Computed values

When the neutral Oᵢ defect in Hf₂CrIn in No. 123 (32-atom supercell) is calculated with PBEsol, the density of states within about 0.4 eV of the Fermi level is 0.699 states/eV per atom.
When Ga substituting for Sn in NbNi2Sn in Fm-3m (1 in 8) is calculated with HSE06 (remark: doubtful), the density of states within about 0.4 eV of the Fermi level is 0.325 states/eV per atom.
We ran MS1 on Ir substituting for Pt in L12 Pt3In in Pm-3m (1 in 24) and found that its density of states within about 0.4 eV of the Fermi level is 0.669 states/eV per atom.
When the Zr(Al) defect in D03-ordered triiron aluminide (1/8 substitution) is calculated with r²SCAN, the density of states within about 0.4 eV of the Fermi level is 0.714 states/eV per atom, the spin polarisation near the Fermi level is -49.45 %, the net spin moment of the cell is 59.26 μB and the largest spin moment on one atom is 2.734 μB.
When the Cd(Ti) defect in Ti₄O₅ in No. 87 (1/16 substitution) is calculated with GFN1-xTB (tight binding), the density of states within about 0.4 eV of the Fermi level is 1.788 states/eV per atom.
When the Zr(W) defect in orthorhombic tungsten diphosphide (1/12 substitution) is calculated with LDA, the density of states within about 0.4 eV of the Fermi level is 0.209 states/eV per atom.
When the neutral V(Pt) defect (next to 4 In and 8 Pt) in WPt₆In in No. 123 (32-atom supercell) is calculated with MS1, the density of states within about 0.4 eV of the Fermi level is 0.641 states/eV per atom.
When Cu substituting for Mn in MoMnFeAl in P4mm (1 in 8) is calculated with r2SCAN+rVV10, the density of states within about 0.4 eV of the Fermi level is 0.512 states/eV per atom.